Relaxed structures from a DFT study of the gas-phase ligand exchange Ta(CH3)F4 + Al(CH3)3 → Ta(CH3)2F3 + Al(CH3)2F

They can include metastable forms and fragments. Learned potentials proposed many of the starting structures.

The products' complex (1 Al, 4 C, 4 F, 12 H and 1 Ta atoms, singlet), relaxed in ωB97X-D3(BJ):
22
pbc="F F F"
Ta -1.322 1.031 -0.063
C -1.979 0.779 -2.075
H -2.143 -0.303 -2.231
H -1.208 1.103 -2.79
H -2.919 1.317 -2.269
F -0.341 2.625 0.134
F 0.251 -0.039 -0.931
F -2.887 1.928 0.374
F 0.263 0.543 1.387
Al 1.52 -0.259 0.395
C 2.993 0.948 0.027
H 3.608 0.599 -0.82
H 3.668 1.039 0.895
H 2.634 1.961 -0.216
C 1.659 -2.151 0.819
H 2.167 -2.305 1.787
H 0.681 -2.657 0.882
H 2.256 -2.687 0.06
C -2.104 -0.646 1.024
H -3.079 -0.886 0.563
H -2.272 -0.413 2.087
H -1.445 -1.526 0.961

An intermediate (1 Al, 4 C, 4 F, 12 H and 1 Ta atoms, singlet), relaxed in ωB97X-D3(BJ):
22
pbc="F F F"
Ta 0.929 -0.251 -1.46
C -0.246 -0.109 -3.239
H 0.403 -0.33 -4.104
H -1.075 -0.832 -3.216
H -0.659 0.906 -3.35
F 0.508 -2.053 -1.125
F -0.948 0.259 -0.674
F 1.387 1.571 -1.397
F 2.574 -0.704 -2.199
Al -0.605 0.174 1.097
C 1.479 -0.194 0.858
H 1.279 -0.471 1.913
H 2.088 0.721 0.9
H 2.124 -1.039 0.553
C -0.682 1.972 1.836
H -1.72 2.338 1.909
H -0.256 2.016 2.853
H -0.123 2.69 1.213
C -1.475 -1.417 1.798
H -2.575 -1.325 1.764
H -1.204 -2.315 1.219
H -1.204 -1.607 2.851

The reactants' complex (1 Al, 4 C, 4 F, 12 H and 1 Ta atoms, singlet), relaxed in ωB97X-D3(BJ):
22
pbc="F F F"
Ta 1.17 -2.145 0.314
C 2.5 -0.564 -0.102
H 2.971 -0.233 0.839
H 3.289 -0.961 -0.764
H 1.995 0.286 -0.583
F 0.975 -3.306 -1.115
F 2.574 -3.158 1.001
F -0.326 -1.141 -0.431
F 0.326 -2.119 1.961
Al -1.08 0.735 -0.139
C -0.29 1.607 -1.72
H -0.403 0.992 -2.631
H -0.82 2.555 -1.922
H 0.779 1.868 -1.628
C -2.993 0.306 -0.165
H -3.267 -0.432 0.609
H -3.32 -0.097 -1.139
H -3.605 1.206 0.027
C -0.237 1.07 1.615
H 0.867 1.031 1.633
H -0.496 2.098 1.93
H -0.609 0.401 2.409
